Calculated properties

HSE06+BSE predicts that KScO2 [P63/mmc] has a binding energy Eb of the lowest-energy direct exciton of 0.850 eV, a lowest bright exciton energy of 5.126 eV and a BSE refractive index at 589 nm of 2.038.
HSE06+BSE predicts that rhombohedral FrBe2BO3F2 [R32] (-2% biaxial strain in the (0001) plane) has a binding energy Eb of the lowest-energy direct exciton of 0.866 eV and a BSE refractive index at 589 nm of 1.593.
HSE06+BSE gives monoclinic zinc molybdate [C2/c] a binding energy Eb of the lowest-energy direct exciton of 0.836 eV, a lowest bright exciton energy of 3.690 eV and a BSE refractive index at 589 nm of 2.280.
G0W0+BSE predicts that Rb2NaScCl6 [Fm-3m] has a binding energy Eb of the lowest-energy direct exciton of 1.910 eV, a lowest bright exciton energy of 6.431 eV, a lowest photon energy hν with α ≥ 10 μm⁻¹ of 6.268 eV, a 589 nm reflectivity of 6.383 % and a n(589 nm) of 1.676.
HSE06+BSE gives rhombohedral InSbO3 [R3m] (at 1.5 GPa) a binding energy Eb of the lowest-energy direct exciton of 0.397 eV and a BSE refractive index at 589 nm of 2.203.
Experimentally, MgP2O6 (amorphous) has a refractive index of 1.4974 (at 546.06 nm, melt-quenched glass). HSE06+BSE predicts that trigonal magnesium metaphosphate [P-31m] has a binding energy Eb of the lowest-energy direct exciton of 0.679 eV, a lowest bright exciton energy of 7.969 eV and a BSE refractive index at 589 nm of 1.776.
In experiments on unstrained AlPO4 (berlinite, P3121), the refractive index is 1.524 (mean of ordinary and extraordinary indices, wavelength not clearly stated). HSE06+BSE predicts that AlPO4 [P21] (+2.4% biaxial strain in the (001) plane) has a binding energy Eb of the lowest-energy direct exciton of 1.498 eV and a BSE refractive index at 589 nm of 1.500.
HSE06+BSE gives NaBaCaAgBr6 [R3] a binding energy Eb of the lowest-energy direct exciton of 0.865 eV, a lowest bright exciton energy of 3.646 eV and a BSE refractive index at 589 nm of 1.964.